Calculated properties

- VTiCN [R3m]: DFT (PBEsol) ab-plane ρ × λ 8.103 10⁻¹⁶ Ω m², ρλ along the c-axis 13.81 10⁻¹⁶ Ω m²
- AlGaInAs$_3$ [P3m1]: SevenNet-0 (machine-learned potential) formation energy per atom -0.34 eV atom⁻¹